Simulation summary

* an extra Ag atom in phosphosilicate glass with one P to eight Si, charge -1, mean over cells' lowest sites: r²SCAN (remark: the glass is a bond-switching model) Bader charge of Ag 0.55 e, net spin moment 0.0 μB
* single interstitial Ag atom in a-Ta2O5, charge state q = +1, arithmetic mean over cells: r²SCAN (remark: a learned potential made the glass) Bader charge of Ag (at the transition state of migration) 0.66 e, net spin moment (at the transition state of migration) 0.0 μB, distance from Ag to its nearest atom (at the transition state of migration) 2.14 Å, strain energy of the glass (at the transition state of migration) 0.84 eV